DFT-PBEsol gives a (110)-oriented surface of Al1 Co2 Fe3 (#123) (3.9 Å thick layer) a surface formation energy of 2.3 J/m2. PET-OMat-S (machine-learned potential) gives a (10-10)-oriented surface of In1 S3 Sc1 (#194) (7.2 Å thick layer) a surface formation energy of 0.3 J/m2. DFT-PBEsol predicts that the (11-20) surface of Li2SnN2 (P-3m1) (9.8 Å film) has a mean nearest-neighbour distance of 2.057 Å, a geometric slab thickness excluding atomic radii of 8.511 Å and a minimum nearest-neighbour distance of 1.979 Å. HSE06@PBE gives a 2D slab of tin(IV) selenide an ionization energy of 6.4 eV.